Crystal  Symmetry  System  Theory  Remark  Result
hydroxylated α-cristobalite SiO2(101) (single silanols, 4.9 OH/nm²)  -  surface O atom (bonded to H and Si, and to Ru of the adsorbate; 0.1 Å above the adsorbate-free surface's top heavy atom) beside the adsorbed product of the step O-Ru(EtCp)* + H2O + H2O → O-Ru(OH)* + EtCpH + H2O (earlier: Ru(EtCp)(dmpd) binds at O-H and loses dmpd as Hdmpd; dmpd = 2,4-dimethylpentadienyl), 0.61 nm⁻² coverage  r2SCAN on r2SCAN+rVV10 geometries  the product may have lower forms  ground-state QTAIM charge of O -1.42 e; Bader charge on core-ionised O, counting the hole's positive charge -0.84 e
aminated monoclinic HfO2(001), with 3.8 bridging NH2 and 3.8 bridging OH per nm²  -  surface O atom (bonded to 2 Hf, and to Hf of the adsorbate; accepting an H bond from O; 0.4 Å below the adsorbate-free surface's top heavy atom) beside intact adsorbed HfCl4, coverage 0.95 per nm²  r2SCAN on r2SCAN+rVV10 geometries  the surface is metastable, as it has a lower form  ground-state QTAIM charge of O -1.30 e; Bader charge on core-ionised O, counting the hole's positive charge -0.80 e
monoclinic ZrO2  P2_1/c, #14  Sc_Zr-Sc_Zr associate, net charge 0 e  r2SCAN  -  partial charge q from Bader analysis of one O atom 3.0 Å away from the defect center, the lower in signed value of 2 types there -1.35 e; O QTAIM charge (single atom, 3.0 Å from the defect centre, higher-valued of 2 site types there) -1.28 e; net atomic charge from Bader analysis for one O atom 3.2 Å from the center of the defect -1.36 e; net atomic charge from Bader analysis for one Zr atom 3.5 Å from the center of the defect 2.67 e; net atomic charge from Bader analysis for one O atom 3.7 Å from the center of the defect -1.35 e; net atomic charge from Bader analysis for one O atom 3.9 Å from the center of the defect -1.35 e
Ti2CN  I4_1/amd, #141  one O atom captured by the C monovacancy, O coordinated to 6 Ti, one N atom shifted from its own site onto the C sublattice  r2SCAN  -  q_Bader(O) -1.42 e; O Bader volume 10.9 Å3
hydroxyl-covered wurtzite-type ZnO(0001) bearing 5.6 bridge-bonded OH groups per square nanometer  -  O atom (in OH; bonded to H, and to 3 Zn of the surface) of reacted HCOOH (split into OH (on Zn) and CHO (on O and Zn)), 0.92 nm⁻² coverage  r2SCAN on r2SCAN+rVV10 geometries  the slab has an unscreened polarization field; other products may be lower  ground-state QTAIM charge of O -1.31 e; Bader charge on core-ionised O, counting the hole's positive charge -0.85 e; increase in the adsorbate's Bader electron population with the core hole (an overestimate of the charge transfer) 0.29
bare Ti(0001) surface  -  O atom (bonded to 6 Ti of the surface) of reacted Mo(CO)6 (split into C4MoO4 (on Ti), C (on Ti), O (on Ti) and CO (on Ti)), 0.84 nm⁻² coverage  r2SCAN on r2SCAN+rVV10 geometries  other products may be lower  ground-state QTAIM charge of O -1.45 e; Bader charge on core-ionised O, counting the hole's positive charge -0.92 e; increase in the adsorbate's Bader electron population with the core hole (an overestimate of the charge transfer) 0.51
α-Al2O3  -  Ca_Al-Si_Al associate, net charge 0 e  r2SCAN  -  mean QTAIM charge q(O) of 3 atoms 1.5 Å from the centre of the defect -1.63 e; mean QTAIM charge q(O) of 6 atoms 2.8 Å from the centre of the defect -1.64 e; mean QTAIM charge q(Al) of 2 atoms 2.8 Å from the centre of the defect 2.51 e; mean QTAIM charge q(Al) of 3 atoms 3.0 Å from the centre of the defect 2.51 e; mean QTAIM charge q(O) of 2 atoms 4.6 Å from the centre of the defect -1.67 e
bare Si0.5Ge0.5(100) slab with surface dimers buckled in a p(2 × 2) pattern  -  O atom (bonded to H and O) of intact adsorbed H2O2, 0.82 nm⁻² coverage  r2SCAN on r2SCAN+rVV10 geometries  one random arrangement of the alloy; at best metastable, as a reacted form is lower; less sure, as electrons probably drifted into a level that the hole pulls down  Bader charge on core-ionised O, counting the hole's positive charge -0.50 e; increase in the adsorbate's Bader electron population with the core hole (an overestimate of the charge transfer) 0.83
bare Mo(110) surface  -  O atom (bonded to H and C, and to Mo of the surface) of intact adsorbed 2,2,6,6-tetramethyl-3,5-heptanedione (enol), 0.65 nm⁻² coverage  r2SCAN on r2SCAN+rVV10 geometries  -  ground-state QTAIM charge of O -1.22 e; Bader charge on core-ionised O, counting the hole's positive charge -0.82 e; increase in the adsorbate's Bader electron population with the core hole (an overestimate of the charge transfer) 0.64
bare W(110) surface  -  O atom (bonded to N, and to W of the surface) of intact adsorbed N2O, 0.88 nm⁻² coverage  r2SCAN on r2SCAN+rVV10 geometries  at best metastable, as a reacted form is lower  ground-state QTAIM charge of O -0.66 e; Bader charge on core-ionised O, counting the hole's positive charge -0.47 e; increase in the adsorbate's Bader electron population with the core hole (an overestimate of the charge transfer) 0.78
4H-SiC  -  Cl_C-O_i associate, 4H polytype, charge +3, on the C site with 4 Si at 1.88 to 1.90 Å, atom: O with 1 C at 1.43 Å and 1 Si at 1.62 Å, part of the defect  r2SCAN  -  O Bader charge q (ground state) -1.40 e
bixbyite Y2O3  -  Ge_Y-v_O associate, +3 charge state, on the yttrium site with 6 oxygen neighbors between 2.25 and 2.33 Å  r2SCAN  -  net atomic charge from Bader analysis for one O atom 3.3 Å from the center of the defect -1.48 e; mean QTAIM charge q(O) of 2 atoms 3.6 Å from the centre of the defect -1.47 e; net atomic charge from Bader analysis for one O atom 4.1 Å from the center of the defect -1.47 e; net atomic charge from Bader analysis for one O atom 4.4 Å from the center of the defect -1.47 e; net atomic charge from Bader analysis for one O atom 4.5 Å from the center of the defect -1.46 e; net atomic charge from Bader analysis for one Y atom 4.6 Å from the center of the defect 2.21 e
Ge(100)-(2×1), with one OH and one H on each dimer, and every OH on the same side of the row  -  O atom (in O2; bonded to O, and to Ge of the surface; one of 2 alike) of reacted O3 (split into O (on Ge) and O2 (on Ge)), coverage 0.78 per nm²  r2SCAN on r2SCAN+rVV10 geometries  other products may be lower; less sure, as electrons probably drifted into a level that the hole pulls down  Bader charge on core-ionised O, counting the hole's positive charge -0.40 e; increase in the adsorbate's Bader electron population with the core hole (an overestimate of the charge transfer) 0.58
cubic Sc2O3  Ia-3  vacancy of O next to interstitial H, charge -1, atom: O with 4 Sc at 2.02 to 2.12 Å, 2.3 Å from the defect  r2SCAN  leaves out electrons in basins with no nucleus  O Bader charge q (ground state) -1.36 e; Bader charge difference Δq of O (defective minus pristine crystal) 0.02 e
hexagonal La2O3  -  Y_La-H_i associate, net charge +1 e  r2SCAN  -  net atomic charge from Bader analysis for one O atom 3.8 Å from the center of the defect -1.37 e; net atomic charge from Bader analysis for one La atom 4.1 Å from the center of the defect 2.09 e; net atomic charge from Bader analysis for one O atom 4.6 Å from the center of the defect -1.36 e; net atomic charge from Bader analysis for one La atom 4.6 Å from the center of the defect 2.10 e; net atomic charge from Bader analysis for one O atom 5.1 Å from the center of the defect -1.37 e; net atomic charge from Bader analysis for one O atom 5.5 Å from the center of the defect -1.36 e
alpha-quartz GeO2  P3_121, #152  v_Ge-v_O associate, net charge -2 e  r2SCAN  -  mean QTAIM charge q(O) of 2 atoms 4.8 Å from the centre of the defect -1.21 e; net atomic charge from Bader analysis for one O atom 5.3 Å from the center of the defect -1.27 e; net atomic charge from Bader analysis for one Ge atom 5.3 Å from the center of the defect 2.56 e; net atomic charge from Bader analysis for one Ge atom 5.8 Å from the center of the defect 2.49 e; net atomic charge from Bader analysis for one O atom 6.3 Å from the center of the defect -1.26 e; net atomic charge from Bader analysis for one O atom 6.4 Å from the center of the defect -1.23 e
hydroxylated anatase TiO2(001) slab with 4.7 terminally bound OH per nm² of surface  -  surface O atom (bonded to H and Ti, and to Ti of the adsorbate; donating an H bond to O; 0.1 Å above the adsorbate-free surface's top heavy atom) beside the adsorbed product of the step O-TiI3* + H2O → O-TiI2(OH)* + HI (earlier: TiI4 binds at O-H and loses I as HI), 0.78 nm⁻² coverage  r2SCAN on r2SCAN+rVV10 geometries  the real surface's full reconstruction is left out; the product may have lower forms  ground-state QTAIM charge of O -1.26 e; Bader charge on core-ionised O, counting the hole's positive charge -0.85 e
bare Cu(111) surface  -  O atom (bonded to P, and to Cu of the surface) of intact adsorbed POCl3, 1.14 nm⁻² coverage  r2SCAN on r2SCAN+rVV10 geometries  at best metastable, as a reacted form is lower  ground-state QTAIM charge of O -1.41 e; Bader charge on core-ionised O, counting the hole's positive charge -0.86 e; increase in the adsorbate's Bader electron population with the core hole (an overestimate of the charge transfer) 0.70
HfZrO4  Pc, #7  Al_Hf-Si_Hf associate, polar orthorhombic, layer-by-layer Hf/Zr ordering on (001), defect charge -1  r2SCAN  -  net atomic charge from Bader analysis for one O atom 4.4 Å from the center of the defect -1.28 e; net atomic charge from Bader analysis for one O atom 4.8 Å from the center of the defect -1.26 e; net atomic charge from Bader analysis for one Hf atom 5.9 Å from the center of the defect 2.65 e
MgO  -  Ga_Mg-v_Mg associate, charge -1, atom: O with 5 Mg at 1.98 to 2.05 Å, 2.2 Å from the defect  r2SCAN  -  O Bader charge q (ground state) -1.65 e; Bader charge difference Δq of O (defective minus pristine crystal) 0.02 e
bare Cu2O(111)  -  surface O atom (bonded to 2 Cu, and to Si of the adsorbate; 0.3 Å above the adsorbate-free surface's top heavy atom) beside reacted SiH3(NiPr2) (split into C6H16NSi (on Cu and O) and H (on Cu)), coverage 0.81 per nm²  r2SCAN on r2SCAN+rVV10 geometries  another termination may be more stable; the surface is metastable, as it has a lower form; includes a rearrangement of the slab; other products may be lower  ground-state QTAIM charge of O -1.44 e; Bader charge on core-ionised O, counting the hole's positive charge -0.89 e
clean GaN(10-10)  -  O atom (in C5HF6O2; bonded to C, and to Ga of the surface; O-C 1.38 Å, O-surface Ga 1.89 Å) of reacted hexafluoroacetylacetone (enol) (split into C5HF6O2 (on Ga and N) and H (on N)), 1.01 nm⁻² coverage  r2SCAN on r2SCAN+rVV10 geometries  other products may be lower  ground-state QTAIM charge of O -1.23 e; Bader charge on core-ionised O, counting the hole's positive charge -0.72 e; increase in the adsorbate's Bader electron population with the core hole (an overestimate of the charge transfer) 0.35
metal-insulator-metal stack (amorphous Al2O3, TiN(001) electrodes, O excess of 5.2 atoms/nm²)  -  O atom (bonded to 3 Al at 1.87 to 1.93 Å and 1 Ti at 2.20 Å; bonded to the added Al; 2.1 Å into the amorphous Al2O3 from the electrode's outer plane) at Al on N's site (2.1 Å into the amorphous Al2O3 from the electrode's outer plane) in a stack  r2SCAN  one small model of the interface; the stack has a lower, rebuilt form; includes a wider rearrangement of the stack; atoms move off their sites  ground-state QTAIM charge of O -1.68 e; electron gain Δn at the core-hole site (bands within ~1 eV of E_F) 0.00
zinc-blende AlAs  F-43m  O on As's site next to interstitial H, charge 0, atom: O with 3 Al at 1.87 to 1.96 Å, part of the defect  r2SCAN  -  O Bader charge q (ground state) -1.72 e
antiferrodistortive SrTiO3  -  Al_Ti-H_i associate, net charge 0 e  r2SCAN  -  net atomic charge from Bader analysis for one O atom 1.1 Å from the center of the defect -1.44 e; net atomic charge from Bader analysis for one O atom 1.7 Å from the center of the defect -1.41 e; mean QTAIM charge q(O) of 2 atoms 2.2 Å from the centre of the defect -1.40 e; net atomic charge from Bader analysis for one O atom 2.6 Å from the center of the defect -1.41 e; mean QTAIM charge q(Sr) of 2 atoms 2.8 Å from the centre of the defect 1.61 e; net atomic charge from Bader analysis for one O atom 2.9 Å from the center of the defect -1.42 e
TiN(111)/orthorhombic Hf0.5Zr0.5O2/TiN(111) stack with 5.6 additional O atoms per nm²  -  O atom (bonded to 3 Ti at 2.20 to 2.27 Å and 2 Zr at 2.30 to 2.37 Å; 3.0 Å from the defect's centre; 1.4 Å outside the electrode's outer plane that the polarization points away from) at N on O's site (1.3 Å outside the electrode's outer plane that the polarization points away from) in a stack  r2SCAN  one small model of the interface; the oxide has a head-to-head domain wall  ground-state QTAIM charge of O -1.43 e
α-SnO  -  F_O-Na_Sn associate, net charge 0 e  r2SCAN  -  mean QTAIM charge q(O) of 2 atoms 2.3 Å from the centre of the defect -1.32 e; mean QTAIM charge q(Sn) of 2 atoms 2.8 Å from the centre of the defect 1.33 e; net atomic charge from Bader analysis for one O atom 3.0 Å from the center of the defect -1.33 e; net atomic charge from Bader analysis for one Sn atom 3.1 Å from the center of the defect 1.33 e; mean QTAIM charge q(O) of 2 atoms 3.4 Å from the centre of the defect -1.31 e; mean QTAIM charge q(Sn) of 2 atoms 3.8 Å from the centre of the defect 1.32 e
OH-terminated amorphous InGaZnO4 (6.9 OH nm⁻²)  -  O atom (in C4H13N2OSn; bonded to H and Sn; donating an H bond to O) of the adsorbed product of the step O-Sn(NMe2)3* + H2O → O-Sn(NMe2)2(OH)* + HNMe2 (earlier: Sn(NMe2)4 binds at O-H and loses NMe2 as HNMe2), 0.86 nm⁻² coverage  r2SCAN on r2SCAN+rVV10 geometries  one small patch, and a learned potential made the glass; the surface is metastable, as it has a lower form; the product may have lower forms  ground-state QTAIM charge of O -1.27 e; Bader charge on core-ionised O, counting the hole's positive charge -0.79 e; increase in the adsorbate's Bader electron population with the core hole (an overestimate of the charge transfer) 0.19
monoclinic Ga2O3  -  Be_Ga-Cl_O associate, charge state +2, O site with 3 Ga neighbours at 1.84–1.94 Å and Ga site with 4 O neighbours at 1.84–1.87 Å  r2SCAN  the ground state's spin is unsure  mean QTAIM charge q(O) of 4 atoms 4.0 Å from the centre of the defect -1.29 e; net atomic charge from Bader analysis for one Ga atom 4.0 Å from the center of the defect 1.90 e; net atomic charge from Bader analysis for one Ga atom 4.3 Å from the center of the defect 1.95 e
bare Pd(111) surface  -  O atom (bonded to C, and to Pd of the surface; accepting an H bond from O) of intact adsorbed hexafluoroacetylacetone (enol), 0.95 nm⁻² coverage  r2SCAN on r2SCAN+rVV10 geometries  -  ground-state QTAIM charge of O -1.09 e; Bader charge on core-ionised O, counting the hole's positive charge -0.72 e; increase in the adsorbate's Bader electron population with the core hole (an overestimate of the charge transfer) 0.74
bare Co(0001) surface  -  O atom (bonded to S) of intact adsorbed MeSO3H, 1.19 nm⁻² coverage  r2SCAN on r2SCAN+rVV10 geometries  at best metastable, as a reacted form is lower  ground-state QTAIM charge of O -1.30 e; Bader charge on core-ionised O, counting the hole's positive charge -0.76 e; increase in the adsorbate's Bader electron population with the core hole (an overestimate of the charge transfer) 0.40
AlN(10-10) with one NH2 on each surface Al atom and one H on each surface N atom  -  O atom (in C3H10AlN2O; bonded to C and Al; accepting 2 H bonds from N) of the adsorbed product of the step N-AlMe(OiPr)* + N2H4 → N-Al(OiPr)(NHNH2)* + CH4 (earlier: AlMe2(OiPr) monomer binds at N-H and loses Me as CH4), 1.08 nm⁻² coverage  r2SCAN on r2SCAN+rVV10 geometries  the product may have lower forms  ground-state QTAIM charge of O -1.37 e; Bader charge on core-ionised O, counting the hole's positive charge -0.79 e; increase in the adsorbate's Bader electron population with the core hole (an overestimate of the charge transfer) 0.14